Simulation summary

Within DFT (r2SCAN), tetragonal Au₂Na₅KO₂ (space group I4/mmm) (remark: doubtful: it includes the strain energy of another functional's geometry) is found to have an energy of formation of -0.91 eV/atom.

orthorhombic VZrP (space group Pnma) was studied in revPBE (remark: doubtful: it includes the strain energy of another functional's geometry), where its energy of formation equals -1.10 eV/atom.

Cu3Mg2CdP4 (space group P-42m) was studied in DFT (LDA) (remark: doubtful: it includes the strain energy of another functional's geometry), where its energy of formation equals -0.02 eV/atom.

Within r²SCAN+D3(BJ)-ATM, monoclinic GaAl₂Li₃O₆ (space group C2/m) is found to have an energy of formation of -2.74 eV/atom.

Within DFT (LDA), CoB (space group Pnma) (remark: doubtful: it includes the strain energy of another functional's geometry) is found to have an energy of formation of -0.52 eV/atom.

rhombohedral Sn₃Se₅S (space group R3) was studied in PET-OMat-S (machine-learned potential) (remark: doubtful: it includes the strain energy of another functional's geometry), where its energy of formation equals -0.33 eV/atom.

InGaAlSb3 (space group Pm) was studied in rSCAN (remark: doubtful: it includes the strain energy of another functional's geometry), where its energy of formation equals -0.24 eV/atom.

Within DFT-PBE, monoclinic Ti₄AuAgY₂O₁₂ (space group Pm) (remark: doubtful: it includes the strain energy of another functional's geometry) is found to have an energy of formation of -2.60 eV/atom.